compound & case & method & remark & result \\
\hline
Ru(acac)2(CO)$_2$* → Ru(acac)(CO)$_2$* + acac* on Ru(0001) with 23.9 B nm⁻² preadsorbed & 1.59 nm² cell, acac: acetylacetonate & harmonic transition-state theory on RPBE//rev-vdW-DF2 & the surface itself rearranges; the search may have missed a lower arrangement of the layer; only an estimate, as no saddle converged; may be too fast, as any rise to the separated fragments isn't counted & common logarithm of the reaction probability per molecule striking the surface from the gas at 300 °C -31.3 \\
reaction Rh(Me-amd)(CO)2* → Rh(Me-amd)(CO)* + CO* on Rh(111) precovered with 7.6 CO per nm² & 1.57 nm² cell, Me-amd: N,N'-dimethylacetamidinate & harmonic transition-state theory on r²SCAN+rVV10//rev-vdW-DF2 & the same calculation in rev-vdW-DF2 missed its lab check on clean surfaces' barriers; any barrier to entering the layer is left out; the slab's lower magnetic state isn't used; may be too fast, as any rise to the separated fragments isn't counted & log₁₀ of the reaction probability per gas-surface collision at 300 °C, without blocking by the layer 0.0 \\